Ta2NbMo2C5 (space group I4/mmm), -3% biaxial strain in the (001) plane, other dimensions held by PET-OMat-S (machine-learned potential) → energy relative to the unstrained structure 54.92 meV/atom, avg. in-plane stress (+ = tension) -29.35 GPa
NbSeTe, sheet, +2% in-plane biaxial strain by MACE-MPA-0 (machine-learned potential) → energy relative to the unstrained structure 8.548 meV/atom, mean in-plane 2D stress (positive = tensile) 1.790 N/m
high quartz (silica), (10-10)-plane biaxial strain: +2%, cell clamped out of plane by r2SCAN → energy relative to the unstrained structure 10.46 meV/atom, avg. in-plane stress (+ = tension) 6.384 GPa
Ga7AlP3As5 (space group Pm), +2% (001) biaxial strain by PET-OMAD-S (machine-learned potential) → energy relative to the unstrained structure 8.169 meV/atom, avg. in-plane stress (+ = tension) 2.927 GPa
lead cadmium selenide (PbCdSe2) (space group R-3m), +1.5% (0001) biaxial strain by PBEsol → energy relative to the unstrained structure 2.811 meV/atom, avg. in-plane stress (+ = tension) 1.249 GPa
In6PNAs4 (space group Pmm2), (001)-plane biaxial strain: +2.4%, cell clamped out of plane by GFN1-xTB (tight binding) → energy relative to the unstrained structure 10.59 meV/atom, avg. in-plane stress (+ = tension) 2.658 GPa
ordered Cd0.5Zn0.5Te (space group P-4m2), -2% (001) biaxial strain by SevenNet-0 (machine-learned potential) → energy relative to the unstrained structure 2.755 meV/atom, avg. in-plane stress (+ = tension) -0.718 GPa
PtGe3Se3Te (space group P4/mmm), ε_[110] = +2%, uniaxial by PET-OMAD-S (machine-learned potential) → energy relative to the unstrained structure 1.193 meV/atom, uniaxial stress (+ tensile, − compressive) 0.924 GPa